Simulation summary

compound	system	functional	remark	result
three-step thermal ALD of Ir on the Ir(111) surface (Ir(acac)(CO)2 → CH3CH2I → H2)	doses: 10 Pa for 2 s then 100 Pa for 10 s then 100 Pa for 10 s, with 5 s purges, acac: acetylacetonate	a mean-field microkinetic model on optB88-vdW//rev-vdW-DF2 (worse than guessing on published processes)	this model missed its lab check; the model has no sink for the precursor's carbon, so any that stays limits growth; self-limited growth, with solid C favoured	net Ir growth per cycle (200 °C) 1.6 atoms/nm²; net Ir growth per cycle (300 °C) 3.0 atoms/nm²
two-step thermal ALD of IrSi on the Si termination of IrSi(011) (axis convention b < a < c) with the (C5H5)Ir(CO)2 half-cycle followed by the SiH3CH3 half-cycle	doses: 10 Pa for 2 s then 100 Pa for 10 s, with 5 s purges	a mean-field microkinetic model on r2SCAN+rVV10//rev-vdW-DF2 (worse than guessing on published processes)	this model missed its lab check; growth from the precursor alone may be false; the precursor already loosens a ligand as it lands; the model has no sink for the precursor's carbon, so any that stays limits growth; no growth of IrSi, with solid C favoured; that may be false, as this functional puts deposition too far uphill	net Ir growth per cycle (200 °C) 0.00 atoms/nm²; net Si growth per cycle (200 °C) 0.00 atoms/nm²